PdRhF$_6$ (R-3) by r²SCAN (remark: without LO-TO splitting) => highest zone-center phonon frequency 545 cm⁻¹
V$_3$Si$_2$O$_8$ (Pc) by r²SCAN+U (remark: without LO-TO splitting) => highest zone-center phonon frequency 933 cm⁻¹